Computed values

crystal	symmetry	system	functional	result
WMo3Se2Te6	P-6m2	Br substituting for Se, 1 in 6	vdW-DF-cx	calculated widest gap near the Fermi level 0.312 eV; calculated gap between filled and empty levels 0.000 eV
BeZnSe₂	No. 122	-	HSE06@PBE	calculated band gap 3.40 eV